Within r2SCAN on r2SCAN+rVV10 geometries, reacted NF3 (split into FN (on Ru) and 2 × F (on Ru)) on 0.25 ML O(hcp)/Ru(0001)-(2×2) (adsorbed at an areal density of 0.99/nm²) (remark: other products may be lower) is found to have a Φ (with adsorbate) of 6.06 eV. A full inhibitor layer of 1,2-ethanedithiol (bound by ethanedithiol + OH* → C2H5S2* + H2O) on amorphous HfO2 with 6.7 OH per 100 Å² of surface (A = 1.19 nm², θ = 3.3 molecules nm⁻²) was studied in r2SCAN+rVV10 (remark: one patch of a glass that a learned potential made; some protons have moved; the full layer is unfavourable at 200 °C and 100 Pa), where its fractional coverage based on van der Waals radii equals 0.84, its diameter of the largest gap in the layer equals 2.3 Å and its mean h_top of the molecules, measured from the surface equals 2.9 Å. decomposition of adsorbed CCHCHCCHC to adsorbed CCHCHC and adsorbed CHC on Rh(111) with 4.0 preadsorbed N atoms per nm² (cell cross-section 1.01 nm^2) was studied in r2SCAN+rVV10//rev-vdW-DF2 (remark: the same calculation in rev-vdW-DF2 missed its lab check on clean surfaces' barriers; the slab's lower magnetic state isn't used), where its E_TS − E(separately adsorbed products) equals 1.23 eV and its change in transition-state energy from the clean surface, with both energies relative to the gas equals 1.18 eV. the reaction 3 MoBr4(g) + 7/2 SiH2I2(g) → Mo3Si(s) + 5/2 SiBr2(g) + 7 HBr(g) + 7 I(g) was studied in rev-vdW-DF2 (remark: this method missed its lab check, putting depositions too far uphill), where its ΔE_elec of reaction equals 13.03 eV, its reaction free energy ΔG(T = 200 °C, p_i = 1 bar for each gas) equals 7.55 eV, its reaction free energy ΔG(T = 300 °C, p_i = 1 bar for each gas) equals 6.45 eV and its reaction free energy ΔG(T = 400 °C, p_i = 1 bar for each gas) equals 5.37 eV. substitutional N on the O site near the amorphous Al2O3/bixbyite In2O3(001) interface (2.5 Å from interface 1, on the bixbyite In2O3 side) was studied in r²SCAN (remark: one site in one model; the same calculation in HSE06 missed its lab check), where its ε(+3/0) − E_VBM of bixbyite In2O3 equals 0.73 eV and its ε(0/-1) − E_VBM of bixbyite In2O3 equals 1.16 eV. An N atom (in F2N; bonded to 2 F, and to C of the surface) of reacted NF3 (split into CH3F2N (with CH3 from the slab, with no bond to the surface) and F (on Si)) on amorphous SiO2 with 4.1 Si-CH3 groups/nm² (adsorbed at an areal density of 0.69/nm²) was studied in r2SCAN+rVV10 (remark: one small patch, and a learned potential made the glass; other products may be lower), where its interatomic distance between bonded N and F atoms equals 1.42 Å, its adsorbate–surface N–C bond length equals 1.46 Å and its height z (z = 0 at the top heavy atom of the adsorbate-free surface) equals 1.7 Å. The reaction OH(surface) + HF(g) → F(surface) + H2O(g) on GaN(0001) (initially 0.75 ML OH + 0.25 ML H2O filling the Ga top sites) with 8.6 F atoms per nm² in place of OH (1.05 nm^2 surface supercell) was studied in HSE06//r2SCAN+rVV10 (remark: not checked against measurements; the polar slab has an unscreened field; the starting surface has a lower form), where its mean reaction energy between zero coverage and this coverage equals -0.24 eV and its mean reaction energy between 5.7 nm⁻² and this coverage equals -0.10 eV. Within rev-vdW-DF2, dissociation of adsorbed CH3CH2CH2CH2 into CH3CH2CH2CH* and H* on Al-terminated θ-CuAl2(001) (remark: not checked against measurements) is found to have a reaction energy for separately adsorbed reactants and products of 0.03 eV. the gas-phase dissociative electron attachment e⁻ + SiH2(NEt2)2 → SiH2(NEt2) + NEt2⁻ was studied in PBE0-D3(BJ)//ωB97X-D3(BJ) (remark: not checked against measurements), where its 0 K thermochemical threshold energy equals 3.14 eV. an excess Ge atom dissolved in fluorosilicate glass (SiOF) at 7% F (q = +2, midgap Fermi level, mean over the most stable site in each supercell) was studied in HSE06 on r2SCAN geometries (remark: not checked against measurements; the glass is a bond-switching model), where its insertion energy relative to an isolated Ge atom equals -0.04 eV. Within r²SCAN, Si-terminated fluorite CoSi2(100) with one adsorbed C atom per cell (113 Å² surface cell) (remark: not checked against measurements; the bare face reconstructs in this cell; includes a change of the whole surface's reconstruction) is found to have a k∥-conserving fraction of electron reflection of 0.56 and a fraction of electrons undergoing interband reflection of 0.29. Within r2SCAN+rVV10, the reaction N-H* + HfI4 → N-HfI3* + HI on amorphous Si3N4 with 4.3 NH2 and 4.3 NH per 100 Å² of surface (simulation cell cross-section 1.16 nm²) (remark: not checked against measurements; its edge-sharing tetrahedra may be unusually reactive; one patch of a glass that a learned potential made; other bonds change too; the slab has a lower form) is found to have a ΔE_rxn (separated reactants → separated products) of -1.03 eV. Within r²SCAN, an In atom (neighbours O at 2.12, 2.12, 2.18, 2.19 and 2.23 Å; nearest metal Ga at 3.30 Å; 5.07 Å from the defect) at an O vacancy (charge +1; the missing O was bonded to 4 In; nearest metals In at 2.0 Å, In at 2.2 Å, In at 2.3 Å, In at 3.0 Å and Ga at 3.2 Å) in amorphous In-Ga-O with In:Ga = 3:1 (remark: not checked against measurements; a learned potential made the glass; it may ionize in a larger cell; this method's Ga and In couplings were 30 to 70% too small in two measured radicals; the isotropic part lacks core polarization; this form is never the stable one in HSE06) is found to have an isotropic hyperfine constant A_iso of ¹¹⁵In of 162 MHz, a weakest principal hyperfine coupling to the indium-115 nucleus of 161 MHz, a principal hyperfine parameter A_ii of ¹¹⁵In (second largest in magnitude) of 161 MHz and a ¹¹⁵In A-tensor principal value (largest by absolute value) of 163 MHz. a free-standing (112) film of 8 cation layers cut from tetragonal (P42/nmc) ZrO2 (indexed on a 3.6 × 3.6 × 5.2 Å cell, with 3 NH3 taken up on each face per 37 Å² cell) was studied in r2SCAN+rVV10 (remark: not checked against measurements; it may have no barrier to the lower form; some molecules are loosely bound and turn easily; sensitive to the arrangement of H; only metastable), where its vacuum-level difference ΔE_vac between the two sides (absolute value) equals 0.00 eV and its change in ionization potential relative to the bare film (from the bulk VBM, averaged over both surfaces) equals -0.75 eV. the gas-phase reaction SiMe3(OMe) + NH3 → SiMe3(NH2) + MeOH was studied in ωB97M-V//PBE0-D3(BJ) (remark: not checked against measurements; the barrier from the reactants' complex may be much higher), where its one-step activation enthalpy at 298 K relative to the separated reactants equals 142.5 kJ mol⁻¹, its Gibbs free energy of activation at 298 K and 1 bar (one step, relative to separated reactants) equals 189 kJ mol⁻¹, its Gibbs free energy of activation at 500 K and 1 bar (one step, relative to separated reactants) equals 221 kJ mol⁻¹ and its Gibbs free energy of activation at 700 K and 1 bar (one step, relative to separated reactants) equals 253 kJ mol⁻¹. Within r²SCAN, rocksalt-structured GaN with 4.17% of its cation sites taken by Mg and 4.17% by Hf (0 GPa, Ga44Mg2Hf2N48 quasirandom supercell, single configuration) (remark: not checked against measurements) is found to have a lattice parameter a of 4.243 Å. A Zn atom (bonded to 4 O; 3.62 Å from the defect) at interstitial H (charge +1; as a hydroxyl; nearest metals Zn at 2.5 Å, Zn at 2.5 Å, Zn at 2.6 Å, Zn at 2.6 Å and Zn at 2.6 Å) in amorphous In-Zn-O with In:Zn = 1:3 was studied in HSE06 on r2SCAN geometries (remark: such values missed their lab check; a learned potential made the glass; includes a lasting rearrangement of the glass), where its ⁶⁷Zn quadrupolar coupling constant C_Q equals -11.5 MHz. Within binary-encounter-Bethe (BEB) theory on Hartree-Fock orbitals with an ωB97M-V threshold, gaseous FeH (name: iron monohydride) (remark: not checked against measurements; Hartree-Fock's electronic state may differ from DFT's) is found to have an ionization rate constant K_iz for Maxwellian electrons at T_e = 2 eV of 5.5e-16 m³/s, an ionization rate constant K_iz for Maxwellian electrons at T_e = 3 eV of 2.8e-15 m³/s, an ionization rate constant K_iz for Maxwellian electrons at T_e = 5 eV of 1.2e-14 m³/s and an ionization rate constant K_iz for Maxwellian electrons at T_e = 10 eV of 4.4e-14 m³/s. A Ga atom (bonded to 4 O at 1.85 to 1.89 Å) in underdense amorphous InGaZnO4 of density 5.53 g/cm³ (defect-free, melt-quenched sample 2) was studied in r²SCAN (remark: such values missed their lab check; a learned potential made the glass), where its ⁷¹Ga C_Q equals -10.7 MHz and its EFG tensor asymmetry equals 0.27. Within PBE0-D3(BJ)//ωB97X-D3(BJ), the gas-phase ion-pair formation e⁻ + CF3C≡CF → C3F3⁺ + F⁻ + e⁻ (parent molecule: tetrafluoropropyne) (remark: not checked against measurements) is found to have a 0 K thermochemical threshold energy of 9.64 eV. Within ωB97M-V/C-PCM//B3LYP-D4, the Si-N bond-breaking reaction in wet etching of silicon nitride by aqueous H3PO4 plus H3O⁺ (cluster model SiF3-N(SiH3)2) (3 more waters included explicitly, 1 mol dm⁻³ etchant with its components already associated, proceeds associatively) (remark: this method missed its lab check; the change with temperature is unreliable; ωB97M-V's Si-N barriers are far below those from measured etch rates) is found to have a log10 of the Eyring rate constant per bond (s⁻¹) at 80 °C and 1 M preassociated etchant of 5.0 and a log10 of the Eyring rate constant per bond (s⁻¹) at 160 °C and 1 M preassociated etchant of 4.6. the reaction CNH* → NH* + C* on Sc/Si-terminated ScSi(010) (axes c < a < b) was studied in harmonic transition-state theory on optB88-vdW//rev-vdW-DF2 (remark: the same calculation in rev-vdW-DF2 missed its lab check on barriers; the program warned about an electronic state), where its log10 of the forward rate coefficient in s⁻¹ at 200 °C equals 2.1, its log10 of the forward rate coefficient in s⁻¹ at 300 °C equals 4.0, its log10 of the forward rate coefficient in s⁻¹ at 400 °C equals 5.4 and its common logarithm of the rate constant of the back reaction in s⁻¹ per site, at 300 °C and unit coverages equals 7.3. Within r2SCAN+rVV10, the reaction B-C + NH3 → B-NH2 + H-C of one molecule with one B-C bond in amorphous SiBCN containing 8 atomic percent hydrogen (modeled as Si28B24N54C8H10) (at one 1.64 Å bond picked for a low transition state and for a low product, with the attacked B bonded to 1 N and 2 C, and the leaving C to 2 B and 2 Si at angles of 91°, 117° and 121° to the bond, before the molecule comes) (remark: the glass is a bond-switching model) is found to have a Bader charge on the attacked B atom of 1.93 e and a Bader charge on the leaving C atom of -2.56 e. gaseous CoCp (name: (cyclopentadienyl)cobalt) was studied in B2GP-PLYP-D3(BJ)//ωB97X-D3(BJ), where its first vertical ionization energy equals 7.03 eV. Within RPBE//rev-vdW-DF2, loss of a C atom from CH2C* to the Si-terminated TaSi2(10-12) surface, leaving CH2* + C* (remark: not checked against measurements; the surface itself rearranges) is found to have a reaction energy for separately adsorbed reactants and products of 0.72 eV. Within HSE06 on r2SCAN+rVV10 geometries, a 5-layer stack of BN in Ab Ca Ab Ca Ac stacking (stacking listed bottom to top, anions in uppercase) (remark: not checked against measurements) is found to have a ⟨φ⟩_2 − ⟨φ⟩_1 (layer averages of the electrostatic potential at the atoms, numbered from the lowest layer) of -87.8 mV, a ⟨φ⟩_3 − ⟨φ⟩_2 (layer averages of the electrostatic potential at the atoms, numbered from the lowest layer) of 111.1 mV, a ⟨φ⟩_4 − ⟨φ⟩_3 (layer averages of the electrostatic potential at the atoms, numbered from the lowest layer) of -112.2 mV and a ⟨φ⟩_5 − ⟨φ⟩_4 (layer averages of the electrostatic potential at the atoms, numbered from the lowest layer) of -23.4 mV. antipolar orthorhombic (Pbca) HfO2 with Lu on 12.5% of the cation sites and Nb on 12.5% of the cation sites (stress-free, one quasi-random Hf24Lu4Nb4O64 cell) was studied in r2SCAN+rVV10 (remark: not checked against measurements), where its shortest axis of the pseudocubic unit cell equals 4.996 Å, its pseudocubic lattice parameter b_pc, with a_pc ≤ b_pc ≤ c_pc equals 5.059 Å and its pseudocubic long-axis length equals 5.222 Å. Se(SiH3)⁻ formation by electron attachment to gas-phase SeH(SiH3) with loss of a neutral hydrogen atom was studied in r2SCAN-D4//ωB97X-D3(BJ) (remark: not checked against measurements), where its 0 K thermochemical threshold energy equals 0.56 eV. the gas-phase reaction SiMe3(iBu) → SiHMe3 + Me2C=CH2 was studied in CCSD(T)//PBE0-D3(BJ) (remark: not checked against measurements), where its reaction enthalpy at 298 K equals 104.1 kJ mol⁻¹. the conversion of adsorbed RhCl(PF3)2 and adsorbed AlI2 into adsorbed Rh(PF3)2 and adsorbed AlClI2 on Al/Rh-terminated RhAl(110) was studied in harmonic transition-state theory on optB88-vdW//rev-vdW-DF2 (remark: the same calculation in rev-vdW-DF2 missed its lab check on barriers; a pose with a barely broken bond is lower; only an estimate, as no saddle converged), where its common logarithm of the rate constant of the back reaction in s⁻¹ per site, at 300 °C and unit coverages equals 4.9. The reaction SnH4(g) → SnH3* + H* (dissociative adsorption) at the two atoms of one dimer (bare Si and bare Si) on otherwise Cl-covered Si(001)-2×1 (2.36 nm² cell) was studied in r2SCAN+rVV10, where its change in zero-point energy from the adsorbed initial state to the transition state equals 0.00 eV, its ZPE contribution to the barrier height measured from the separated reactants equals 0.04 eV, its ZPE correction to E_ads (before reaction) equals 0.04 eV and its zero-point correction to the reaction energy (from the separated reactants to the product) equals 0.08 eV. Within r2SCAN + Boltzmann transport with electron-phonon scattering, rocksalt yttrium monobismuthide (remark: this method missed its lab check; without dispersion, so weakly bound layers or chains may lie too far apart) is found to have an intrinsic (phonon-limited) resistivity ρ at 295 K of 27.7 micro-ohm cm and a λ_mfp at 295 K, from ρλ/ρ_e-ph of 28.9 nm.